Simulation summary

(0 1 0)-oriented Ta2NbCN2 surface in Amm2, 9.2 Å film | r2SCAN | nearest-neighbor distance averaged over all atoms: 2.047 Å | extent of the slab's atomic coordinates along the surface normal: 8.269 Å | minimum interatomic distance: 1.962 Å
(1 0 0)-oriented PtPdSi surface in I-4m2, 8.1 Å film | r2SCAN | nearest-neighbor distance averaged over all atoms: 2.421 Å | extent of the slab's atomic coordinates along the surface normal: 6.050 Å | minimum interatomic distance: 2.403 Å
TaZrN, (100) slab, about 8 Å thick, with Nb for the outermost Zr | PBEsol | nearest-neighbor distance averaged over all atoms: 2.114 Å | thickness excluding van der Waals radii: 6.128 Å | nearest-neighbor distance between a substituted site and the rest of the film: 2.008 Å
CoB (cobalt monoboride) in Cmcm, (0 1 0) facet, 3.6 Å film | PBEsol | nearest-neighbor distance averaged over all atoms: 1.950 Å | extent of the slab's atomic coordinates along the surface normal: 1.928 Å | minimum interatomic distance: 1.847 Å
GaAlInP3 in P3m1, (11-20) surface, 7.9 Å film | PBEsol | nearest-neighbor distance averaged over all atoms: 2.365 Å | extent of the slab's atomic coordinates along the surface normal: 6.776 Å | minimum interatomic distance: 2.325 Å
InGaTe2 in R-3m, (11-20) surface, 6.3 Å film | PBEsol | nearest-neighbor distance averaged over all atoms: 2.801 Å | extent of the slab's atomic coordinates along the surface normal: 5.338 Å | minimum interatomic distance: 2.541 Å
(0 0 1)-oriented PtPb4 surface in Ccce, 6.7 Å film | PBEsol | nearest-neighbor distance averaged over all atoms: 2.723 Å | extent of the slab's atomic coordinates along the surface normal: 5.207 Å | minimum interatomic distance: 2.688 Å
(0 0 1)-oriented SOD-magnesium oxide surface, 6.6 Å film | PBE | nearest-neighbor distance averaged over all atoms: 1.920 Å | extent of the slab's atomic coordinates along the surface normal: 5.754 Å | minimum interatomic distance: 1.884 Å